Crystal, System, Method, Remark, Result
solid In(Me)3, "molecular crystal, space group P42/n, 8 formula units per primitive cell", rev-vdW-DF2, the crystal has an imaginary mode, mean In-C bond length 2.199 Å; shortest intermolecular C-H contact 2.68 Å; shortest intermolecular H-H contact 2.33 Å; shortest intermolecular C-C contact 3.59 Å; shortest intermolecular In-C contact 2.99 Å
solid In(tBu)3, "molecular crystal, SG P21/c, 4 f.u./primitive cell", rev-vdW-DF2, -, mean In-C bond length 2.258 Å; shortest intermolecular H-H contact 2.18 Å; shortest intermolecular C-H contact 2.81 Å; shortest intermolecular C-C contact 3.55 Å; shortest intermolecular In-C contact 3.30 Å